First-principles data

When the germanium-oxygen pair (Ge(Si)–O(i)) in α-quartz SiO2 (P3221) (ground-state configuration in each charge state) is calculated with DFT-HSE06 (remark: the supercell may bias an open shell's anisotropy; it may have changed its form; not checked against measurements), the transition level above the valence band top at +2% biaxial strain in the (001) plane (0/-1) is 3.618 eV.